compound, case, functional, remark, energy relative to the wurtzite film [meV per formula unit]
"(Zn, Ti) co-doped layered hexagonal AlN with 16.7% Zn and 16.7% Ti on the cation sites, layers held flat", "pinned to the wurtzite polymorph's (0001) surface mesh, biaxial in-plane strain of +3%, cation disorder from a single Al32Zn8Ti8N48 SQS", DFT-r2SCAN, not checked against measurements, 151.8